Computed values

cubic Sr2UNiO6 (space group Fm-3m) by LDA+U => atomic volume 13.2 Å3/atom
ScTi2AsO6 (space group R3) by r2SCAN meta-GGA => ΔE_f -2.73 eV atom⁻¹
tetragonal CdGa2O4 (space group P-42m) by r2SCAN meta-GGA (remark: doubtful) => harmonic mean of the directional hole effective masses 0.849 m₀
rhombohedral PbCdSSe (space group R-3m) by AM05 => calculated E_g^dir 0.857 eV
cubic Ni7Mg (space group Fm-3m) by DFT (PBEsol) => ΔE_f -0.02 eV atom⁻¹
orthorhombic La3Pd4Ag4 (space group Immm) by HSE06 hybrid DFT => density of states within about 0.4 eV of the Fermi energy 0.410 states/eV per atom
orthorhombic TaB (space group Pnma) by HSE06 hybrid DFT => density of states within about 0.2 eV of the Fermi energy 0.154 states/eV per atom, arithmetic mean of the Voigt and Reuss shear moduli 235.9 GPa, modulus of elasticity (Hill average) 563.5 GPa, isotropic Poisson ratio (VRH) 0.194, longitudinal sound speed in the polycrystalline material 6.613 km s⁻¹, transverse acoustic velocity v_T in polycrystalline form 4.074 km s⁻¹
rhombohedral AgI3 (space group R-3m), at 1.5 GPa by CAM-B3LYP => calculated band-gap energy 3.26 eV
trigonal Pb5CdSeTe5 (space group P3m1), under biaxial strain of -2.4% in the (0001) plane, other dimensions fixed by r2SCAN meta-GGA (remark: doubtful: two programs disagree under PBEsol) => strain energy 12.66 meV atom⁻¹
monoclinic ScGaAl2N4 (space group Pm), Pm site ordering, fraction of unlike pairs = 46% by HSE06 hybrid DFT => atomic volume 11.6 Å3/atom
rhombohedral GeBi2Te4 (space group R-3m), -3.6% uniaxial strain parallel to [11-20] by HSE06 hybrid DFT => calculated E_g^dir 0.944 eV; vs experiment: unstrained GeBi2Te4 (R-3m): band gap = 0.18 eV
hexagonal TlBr2I (space group P63/mmc) by SevenNet-l3i5 (machine-learned potential) => atomic volume 50.3 Å3/atom